Simulation summary

amorphous SiO2 with 4.1 Si-CH3 groups/nm², C atom (in C2H6In; bonded to 3 H and In; one of 2 alike) of reacted InMe3 (split into C2H6In (on O) and CH3 (on Si)), θ = 0.69 nm⁻² by HSE06 ΔSCF on r²SCAN+rVV10 geometries (remark: not checked against measurements; one small patch, and a learned potential made the glass; other products may be lower) → C 1s core-electron binding energy shift (ΔCEBE) from C attached to 3 H and one In in gaseous Me3In -0.12 eV